We ran r2SCAN+rVV10 on hydroxylated MgO(111), with 13.1 bridging OH per nm², after replacing 13.1 OH per nm² by Cl (0.92 nm² cell) (remark: a rebuilt layer, which a real surface needn't reach; from a provisional projection) and found that its mean Cl-Mg ICOHP for added chlorine bonded to 3 Mg is -1.18 eV and its mean ICOBI per Cl–Mg bond, added Cl with 3 Mg neighbors is 0.15.